PBEsol run on diffusion of the pair of substitutional Ti and a vacancy on Al sites along the Σ5 (210)[001] symmetric tilt grain boundary in L12 Al3Sc (remark: not checked against measurements; not relaxed in its magnetic state) finished: segregation energy from the same defect in bulk Al3Sc (negative if bound) = -1.26 eV